{"formula": "amorphous oxide of Ga and Zn in the atomic ratio 5:1", "case": "Ga atom (bonded to 5 O at 1.87 to 1.94 Å), defect-free, quenched sample 1", "xc": "r²SCAN", "remark": "such values missed their lab check; a learned potential made the glass", "quadrupole coupling C_Q of ⁷¹Ga [MHz]": 12.0, "field-gradient asymmetry η": 0.40}
{"formula": "amorphous In-Ga-Zn-O (In:Ga:Zn = 2:1:1)", "case": "Ga atom (bonded to 4 O; 3.77 Å from the defect) at an O vacancy holding one H (charge -1; as H on metal; the missing O was bonded to 2 In and 1 Ga; nearest metals In at 1.9 Å, Ga at 2.1 Å, In at 2.3 Å, Zn at 2.7 Å and Zn at 3.2 Å)", "xc": "LAK on r2SCAN geometries", "remark": "such values missed their lab check; a learned potential made the glass; it may ionize in a larger cell; metals trap two of the electrons, and in HSE06 such forms are almost never as stable as charge +1", "quadrupole coupling C_Q of ⁷¹Ga [MHz]": -5.2}
{"formula": "a-InGaZnO4 (cooling rate 270 K/ps)", "case": "Ga atom (bonded to 5 O; 3.43 Å from the defect) at interstitial H (charge -1; as a hydroxyl; nearest metals Zn at 2.4 Å, Ga at 2.4 Å, Ga at 2.8 Å, Ga at 3.4 Å and Ga at 3.6 Å)", "xc": "r²SCAN", "remark": "such values missed their lab check; a learned potential made the glass; metals trap two of the electrons, and in HSE06 such forms are almost never as stable as charge +1; includes a lasting rearrangement of the glass", "quadrupole coupling C_Q of ⁷¹Ga [MHz]": 16.0, "field-gradient asymmetry η": 0.04}
{"formula": "amorphous Ga-Zn oxide (Ga:Zn = 1:2)", "case": "Ga atom (bonded to 4 O at 1.82 to 1.89 Å), defect-free, quenched sample 2", "xc": "r2SCAN with semicore states", "remark": "such values missed their lab check; a learned potential made the glass", "quadrupole coupling C_Q of ⁷¹Ga [MHz]": -12.3}
{"formula": "amorphous In-Ga-Zn-O (In:Ga:Zn = 1:4:1)", "case": "Ga atom (bonded to 4 O; 3.33 Å from the defect) at an O vacancy holding two H (charge +2; as one H on metal and a hydroxyl; the missing O was bonded to 1 In and 2 Ga; nearest metals Ga at 1.6 Å, Ga at 2.0 Å, In at 2.6 Å, Ga at 3.2 Å and Ga at 3.3 Å)", "xc": "HSE06 on r2SCAN geometries", "remark": "such values missed their lab check; a learned potential made the glass", "quadrupole coupling C_Q of ⁷¹Ga [MHz]": 16.9}
{"formula": "Ga2O3 (amorphous)", "case": "Ga atom (bonded to 5 O at 1.83 to 1.98 Å), defect-free, quenched sample 1", "xc": "r2SCAN with semicore states", "remark": "such values missed their lab check; a learned potential made the glass; the sign means little, as η is near 1", "quadrupole coupling C_Q of ⁷¹Ga [MHz]": 18.5}
{"formula": "amorphous In-Ga-Zn oxide (In:Ga:Zn = 1:3:2)", "case": "Ga atom (with a share of the trapped electrons; neighbours O at 1.90, 1.92 and 1.95 Å; nearest metal Ga at 2.40 Å; 1.79 Å from the defect) at an O vacancy holding one H (charge -1; as H on metal; the missing O was bonded to 3 Ga; nearest metals Ga at 1.6 Å, Ga at 1.8 Å, Ga at 2.1 Å, Ga at 3.4 Å and Ga at 3.6 Å)", "xc": "HSE06 on r2SCAN geometries", "remark": "such values missed their lab check; a learned potential made the glass; metals trap two of the electrons, and in HSE06 such forms are almost never as stable as charge +1", "quadrupole coupling C_Q of ⁷¹Ga [MHz]": -24.7, "field-gradient asymmetry η": 0.68}
{"formula": "amorphous In-Ga-Zn-O (In:Ga:Zn = 2:3:1)", "case": "Ga atom (bonded to 4 O; 3.80 Å from the defect) at an O vacancy holding one H (charge -1; as H on metal; the missing O was bonded to 1 In, 2 Ga and 1 Zn; nearest metals Zn at 1.5 Å, Ga at 1.8 Å, Ga at 2.1 Å, Zn at 2.6 Å and In at 3.6 Å)", "xc": "LAK on r2SCAN geometries", "remark": "such values missed their lab check; a learned potential made the glass; metals trap two of the electrons, and in HSE06 such forms are almost never as stable as charge +1", "quadrupole coupling C_Q of ⁷¹Ga [MHz]": 17.0}
{"formula": "amorphous oxide of In and Ga in the atomic ratio 2:1", "case": "Ga atom (bonded to 4 O; 3.25 Å from the defect) at interstitial H (charge -1; as H on metal; nearest metals In at 1.9 Å, In at 2.0 Å, In at 2.4 Å, Ga at 2.7 Å and Ga at 3.2 Å)", "xc": "r²SCAN", "remark": "such values missed their lab check; a learned potential made the glass; usually not the lowest form at this charge; the sign means little, as η is near 1", "quadrupole coupling C_Q of ⁷¹Ga [MHz]": 8.8, "field-gradient asymmetry η": 0.94}
{"formula": "amorphous oxide of In and Ga in the atomic ratio 1:1", "case": "Ga atom (bonded to 4 O; 3.91 Å from the defect) at an O vacancy holding two H (charge +2; as one H on metal and a hydroxyl; the missing O was bonded to 1 In and 2 Ga; nearest metals Ga at 1.8 Å, Ga at 1.9 Å, In at 2.4 Å, Ga at 3.4 Å and In at 3.8 Å)", "xc": "r²SCAN", "remark": "such values missed their lab check; a learned potential made the glass", "quadrupole coupling C_Q of ⁷¹Ga [MHz]": 24.8, "field-gradient asymmetry η": 0.21}
{"formula": "amorphous In-Ga-Zn oxide (In:Ga:Zn = 1:1:2)", "case": "Ga atom (bonded to 4 O; 3.74 Å from the defect) (the higher in coupling of 2 such) at an O vacancy holding one H (charge +1; as H on metal; the missing O was bonded to 1 In and 2 Zn; nearest metals Zn at 1.8 Å, Zn at 1.9 Å, In at 2.8 Å, Zn at 2.8 Å and Zn at 3.3 Å)", "xc": "r²SCAN", "remark": "such values missed their lab check; a learned potential made the glass", "quadrupole coupling C_Q of ⁷¹Ga [MHz]": 14.3, "field-gradient asymmetry η": 0.64}
{"formula": "amorphous In-Ga-Zn-O (In:Ga:Zn = 2:2:1)", "case": "Ga atom (bonded to 4 O at 1.82 to 1.92 Å), defect-free, quenched sample 5", "xc": "r2SCAN with semicore states", "remark": "such values missed their lab check; a learned potential made the glass", "quadrupole coupling C_Q of ⁷¹Ga [MHz]": -21.6}
{"formula": "amorphous In-Ga-Zn oxide (In:Ga:Zn = 1:1:4)", "case": "Ga atom (bonded to 4 O; 3.56 Å from the defect) at interstitial H (charge -1; as H on metal; nearest metals Zn at 1.7 Å, In at 1.9 Å, Zn at 2.5 Å, In at 2.9 Å and Zn at 3.2 Å)", "xc": "r²SCAN", "remark": "such values missed their lab check; a learned potential made the glass; usually not the lowest form at this charge", "quadrupole coupling C_Q of ⁷¹Ga [MHz]": 11.8, "field-gradient asymmetry η": 0.73}
{"formula": "amorphous oxide of In and Ga in the atomic ratio 1:5", "case": "Ga atom (bonded to 4 O and 1 H; to 4 O without the defect; 1.99 Å from the defect) at an O vacancy holding two H (charge 0; as two H on metals; the missing O was bonded to 3 Ga; nearest metals Ga at 2.0 Å, Ga at 2.0 Å, Ga at 2.5 Å, Ga at 3.2 Å and Ga at 3.6 Å)", "xc": "LAK on r2SCAN geometries", "remark": "such values missed their lab check; a learned potential made the glass", "quadrupole coupling C_Q of ⁷¹Ga [MHz]": 15.3}
{"formula": "amorphous In-Ga-Zn-O (In:Ga:Zn = 1:2:1)", "case": "Ga atom (bonded to 4 O; 3.99 Å from the defect) at an O vacancy holding one H (charge -1; as H on metal; the missing O was bonded to 2 In and 1 Ga; nearest metals Ga at 1.6 Å, In at 1.9 Å, In at 2.3 Å, In at 3.2 Å and Zn at 3.3 Å)", "xc": "r²SCAN", "remark": "such values missed their lab check; a learned potential made the glass; metals trap two of the electrons, and in HSE06 such forms are almost never as stable as charge +1; the sign means little, as η is near 1", "quadrupole coupling C_Q of ⁷¹Ga [MHz]": -15.3, "field-gradient asymmetry η": 0.97}
{"formula": "amorphous In-Ga-Zn-O (In:Ga:Zn = 4:1:1)", "case": "Ga atom (bonded to 4 O; to 5 O without the defect; 2.87 Å from the defect) at an O vacancy holding one H (charge +1; as H on metal; the missing O was bonded to 2 In and 1 Ga; nearest metals In at 2.0 Å, In at 2.2 Å, Ga at 2.9 Å, In at 3.3 Å and In at 3.9 Å)", "xc": "HSE06 on r2SCAN geometries", "remark": "such values missed their lab check; a learned potential made the glass; includes a lasting rearrangement of the glass", "quadrupole coupling C_Q of ⁷¹Ga [MHz]": -26.2}